First-principles data

Q: What does r²SCAN give for Ti6NiZn5 [Immm]?
A: The resistivity times mean free path along worst axis is 45.9 ×10⁻¹⁶ Ω m².

Q: What does r²SCAN give for AuPt3Mg4 [R-3m]?
A: The resistivity times mean free path along worst axis is 9.45 ×10⁻¹⁶ Ω m².

Q: What does r²SCAN give for SnAgPu [P63/mmc]?
A: The resistivity times mean free path along worst axis is 34.1 ×10⁻¹⁶ Ω m² and the spin polarisation of current is -60 %.

Q: What does r²SCAN give for SrRh2Cu [R3m]?
A: The resistivity times mean free path along worst axis is 102 ×10⁻¹⁶ Ω m² and the spin polarisation of current is 17 %.

Q: What does r²SCAN give for AlGaAuCa [Cmc21]?
A: The resistivity times mean free path along worst axis is 23.7 ×10⁻¹⁶ Ω m².

Q: What does r²SCAN give for Zn9Au2Y3 [Immm]?
A: The resistivity times mean free path along worst axis is 25.9 ×10⁻¹⁶ Ω m².

Task: estimate the r²SCAN result for Sc4BBr2Cl3 [C2/m].
Answer: resistivity times mean free path along worst axis 317 ×10⁻¹⁶ Ω m²

Task: estimate the r²SCAN result for Zn3Ni12Fe [P4/mmm].
Answer: resistivity times mean free path along worst axis 12.7 ×10⁻¹⁶ Ω m² and spin polarisation of current 52 %

Task: estimate the r²SCAN result for Ag4Sb [I4/m].
Answer: resistivity times mean free path along worst axis 17.8 ×10⁻¹⁶ Ω m²

Q: What does r²SCAN give for Ba5Mg3 [P4/mmm]?
A: The resistivity times mean free path along worst axis is 115 ×10⁻¹⁶ Ω m² and the spin polarisation of current is -5 %.

Task: estimate the r²SCAN result for Ga2RuNiY [I-4m2].
Answer: resistivity times mean free path along worst axis 16.2 ×10⁻¹⁶ Ω m²

Task: estimate the r²SCAN result for Ce2S3F [Ibam].
Answer: resistivity times mean free path along worst axis 596 ×10⁻¹⁶ Ω m² and spin polarisation of current 100 %

Task: estimate the r²SCAN result for Ni6La2B [R-3m].
Answer: resistivity times mean free path along worst axis 29.6 ×10⁻¹⁶ Ω m²

Q: What does r2SCAN+rVV10 give for BaPdNpTe3 [P21/m]?
A: The resistivity times mean free path along worst axis is 718 ×10⁻¹⁶ Ω m² and the spin polarisation of current is -2 %.

Q: What does r²SCAN give for Ni5Ba2Ge4 [C2/m]?
A: The resistivity times mean free path along worst axis is 44.9 ×10⁻¹⁶ Ω m².

Q: What does r²SCAN give for RuTi4 [R-3m]?
A: The resistivity times mean free path along worst axis is 16.3 ×10⁻¹⁶ Ω m².

Q: What does r²SCAN give for Mn2PdZn9 [C2/m]?
A: The resistivity times mean free path along worst axis is 21.7 ×10⁻¹⁶ Ω m².

Task: estimate the r²SCAN result for BiAlTaO6 [P312].
Answer: resistivity times mean free path along worst axis 28.5 ×10⁻¹⁶ Ω m²

Q: What does r²SCAN give for SnAu2Dy2 [P42/mnm]?
A: The resistivity times mean free path along worst axis is 37.8 ×10⁻¹⁶ Ω m².

Task: estimate the r²SCAN result for AuZrHfN [Cmcm].
Answer: resistivity times mean free path along worst axis 41.1 ×10⁻¹⁶ Ω m²

Task: estimate the r²SCAN result for Cu8TeS4 [Cm].
Answer: resistivity times mean free path along worst axis 242 ×10⁻¹⁶ Ω m²

Task: estimate the r²SCAN result for Zr6SnBi [Amm2].
Answer: resistivity times mean free path along worst axis 28.6 ×10⁻¹⁶ Ω m²

Q: What does r²SCAN give for RhCa3Ba [Pmma]?
A: The resistivity times mean free path along worst axis is 63.6 ×10⁻¹⁶ Ω m² and the spin polarisation of current is -14 %.

Q: What does r²SCAN give for Ca2YPt4Ga3 [P-4m2]?
A: The resistivity times mean free path along worst axis is 30.7 ×10⁻¹⁶ Ω m².